{"formula": "polar orthorhombic (Pca21) HfO2 with Al on 6.25% of the cation sites and compensating vacancies on 1.56% of the O sites", "case": "(001) film at 0% biaxial strain, one quasi-random Hf30Al2O63 cell, single domain, axis 1 the long one and 3 along the polarization as counted from fluorite", "xc": "DFT (PBEsol)", "remark": "not checked against measurements", "piezoelectric strain coefficient d33,f of a clamped thin film, normal to the film plane [pm/V]": -4.12}
{"formula": "solid Zn(tmeda)Cl2", "case": "molecular crystal, space group P21/c, 4 formula units per primitive cell", "xc": "rev-vdW-DF2", "remark": "this method missed its lab check on differences between like compounds; this functional's sublimation energies depend on the pseudopotentials", "E_sub (no ZPE or thermal corrections) [kJ/mol]": 127.2, "sublimation enthalpy ΔH_sub at 298 K [kJ/mol]": 121.3, "energy required to separate the crystal into isolated molecules frozen at their crystal geometry [kJ/mol]": 138.8, "molecular relaxation energy (gas-phase minimum minus isolated molecule at its crystal geometry) [kJ/mol]": -11.7}
{"formula": "InGaZnO4", "sg": "P2/m, no. 10", "case": "Ga-on-Zn antisite neighboring a Zn-on-Ga antisite (Ga_{Zn}–Zn_{Ga}), Ga and Zn ordered in rows, charge +1, spin 1/2, about C1 symmetry, nucleus: O with 1 Zn at 1.97 Å and 3 In at 2.17 to 2.19 Å, 2.92 Å from the atom with the most spin", "xc": "hybrid DFT (HSE06)", "¹⁷O A-tensor eigenvalue of smallest magnitude [MHz]": 1.85, "intermediate-magnitude principal value of the ¹⁷O hyperfine tensor [MHz]": 2.01, "¹⁷O principal hyperfine coupling constant (largest in magnitude) [MHz]": -15.1, "core-polarisation term of the isotropic ¹⁷O HFCC [MHz]": 4.68}
{"formula": "reaction Mo(CH2CHCH2)Cp(CO)2* → MoCp(CO)2* + CH2CHCH2* on Mo(110) precovered with 1.7 CH2CHCH2 per nm²", "case": "1.75 nm² cell", "xc": "harmonic transition-state theory on rev-vdW-DF2", "remark": "this method missed its lab check on clean surfaces' barriers; may be too fast, as any rise to the separated fragments isn't counted", "log10 γ (reaction probability per gas-phase collision with the surface, no blocking by the layer, 300 °C)": 0.0}
{"formula": "adsorbate-free Si0.25Ge0.75(001)-(2×1)", "case": "reaction SiH4(g) → SiH3* + H* (dissociative adsorption) at the two atoms of one dimer (bare Si and bare Si), 2.51 nm² cell", "xc": "r2SCAN+rVV10", "remark": "one random arrangement of the alloy", "transition-state interatomic distance of the Si–Si bond made in the reaction [Å]": 2.79, "transition-state interatomic distance of the H–Si bond made in the reaction [Å]": 1.61, "R(Si-H) in the transition-state geometry, bond broken [Å]": 1.70, "lower bound on the imaginary mode frequency at the first-order saddle point [cm^-1]": 167}
{"formula": "hydrogenated amorphous silicon carbonitride (SiCN:H) with 39% H (modelled as Si36N22C28H54)", "case": "reaction Si-H + H2O → Si-OH + H2 of one molecule with one Si-H bond, at one 1.49 Å bond picked as typical, with the attacked Si bonded to 1 H, 1 N and 2 C, and the leaving H to 1 Si", "xc": "PBE0-D3(BJ) on r2SCAN+rVV10 geometries", "remark": "the glass is a bond-switching model", "calculated Γ-point band gap of the cell before the molecule is introduced [eV]": 5.67, "calculated E_g(Γ) of the cell in the reactant complex [eV]": 5.68, "calculated zone-center band gap of the transition-state supercell [eV]": 5.66, "calculated E_g (supercell, Γ, product state) [eV]": 5.63}
{"formula": "PtSi", "sg": "Pnma, no. 62", "case": "P incorporated on the Si sublattice (P_{Si})", "xc": "LAK + defect scattering theory", "remark": "not checked against measurements; the crystal distorts easily, so it may depend on the cell", "direction-averaged residual resistivity per atomic percent in the dilute limit [μΩ cm per at.%]": 8.02}
{"formula": "hydroxylated wurtzite ZnO(0001), with 5.6 bridging OH per nm²", "case": "surface Zn atom (bonded to 3 O, and to Cl of the adsorbate; 1.3 Å below the adsorbate-free surface's top heavy atom) beside intact adsorbed MoO2Cl2, coverage 0.92 per nm²", "xc": "PBEsol ΔSCF on r2SCAN+rVV10 geometries", "remark": "its lab check passed, but had no case like this; the slab has an unscreened polarization field; partly dissociated, with a bond stretched by over 18%; the slab's own field lowers the top's lines by roughly 0.2 eV against the substrate's; its calibration, in a metal, may not carry over; a bond of the surface opens", "BE(Zn 2p3/2) relative to E_vac of the surface prior to adsorption (single-line experimental calibration) [eV]": 1024.41}
{"formula": "amorphous In-Ga-Zn oxide (In:Ga:Zn = 4:1:1)", "case": "O atom (bonded to 2 In and 1 Ga; 3.09 Å from the defect) at an O vacancy holding one H (charge -1; as H on metal; the missing O was bonded to 1 In and 2 Ga; nearest metals Zn at 1.7 Å, In at 1.8 Å, In at 2.3 Å, In at 2.4 Å and Ga at 3.5 Å)", "xc": "LAK on r2SCAN geometries", "remark": "such values missed their lab check; a learned potential made the glass; metals trap two of the electrons, and in HSE06 such forms are almost never as stable as charge +1", "C_Q(¹⁷O) [MHz]": 3.53}
{"formula": "hydroxyl-covered (111) facet of bixbyite-structured In2O3 carrying 3.4 bridged OH groups per square nanometer, after taking up 1.1 HF per square nanometer", "case": "removal of one surface atom as H2O(g), 1.78 nm² cell", "xc": "RPBE//r2SCAN+rVV10", "remark": "not checked against measurements; a rebuilt layer, which a real surface needn't reach; an upper bound", "E_rem, lowest value among the sites found, any ligands sourced from the surface [eV]": 0.83}
{"formula": "initially bare β-Si3N4(10-10), after replacing 4.5 N per nm² by 3 F each", "case": "1.32 nm² cell", "xc": "r2SCAN+rVV10", "remark": "a rebuilt layer, which a real surface needn't reach", "mean Bader charge before the modification, lifted surface Si bonded to 1 F of the added atoms [e]": 3.20, "mean Bader charge after the modification, lifted surface Si bonded to 1 F of the added atoms [e]": 3.26, "mean intact Si–N back-bond length prior to modification for a raised surface Si atom that binds 1 added F [Å]": 1.697, "average length of the intact Si–N back bonds after surface modification (lifted surface Si bonded to 1 added F) [Å]": 1.731}
{"formula": "gaseous GaMe3(NH3)", "case": "name: amminetrimethylgallium", "xc": "r2SCAN-D4//ωB97X-D3(BJ)", "remark": "not checked against measurements; the ion is at best metastable", "vertical detachment energy of the anion (weakly bound fragments) [eV]": 0.90}
{"formula": "amorphous 1:3:2 indium-gallium-zinc oxide", "case": "In atom (neighbours O at 2.07, 2.09, 2.14, 2.24 and 2.29 Å; nearest metal Zn at 3.02 Å), defect-free, quenched sample 5", "xc": "r2SCAN ΔSCF", "remark": "not checked against measurements; a learned potential made the glass", "In 3d core-level shift (CLS) from the mean In binding energy in the pristine film [eV]": -0.25}
{"formula": "the second transition state in the aqueous cleavage of the Ga-N bond of Ga(OH)2(H2O)-NHGa(OH)2(H2O) (a cluster model of GaN) by HO2⁻ (keeping its O-O bond)", "case": "3 further explicit waters, etchant at 1 mol/L, a path on which the metal first binds the new group; at this point: Ga-N breaks", "xc": "B3LYP-D4/C-PCM", "Ga-N bond distance (bond to the leaving group) [Å]": 3.032, "imaginary-mode frequency ν_i (magnitude) [cm^-1]": 112}
{"formula": "Al3Zr", "sg": "Pm-3m, no. 221", "xc": "r2SCAN + defect scattering theory", "remark": "not checked against measurements; this defect holds the excess only below a site fraction of about 4e-04 at 400 °C", "vacancy resistivity per at.% of Zr in excess of stoichiometry, dilute limit, for vacant Al sites [μΩ cm]": 20.8}
{"formula": "outward migration of atomic hydrogen at the aluminum-terminated (100) surface of RuAl", "case": "1.4 H atoms/nm², from its most stable site 2.15 to 4.3 Å deep to that up to 2.15 Å deep", "xc": "r2SCAN+rVV10 on rescaled rev-vdW-DF2 geometries", "remark": "not checked against measurements", "overall barrier height excluding zero-point energy [eV]": 0.23}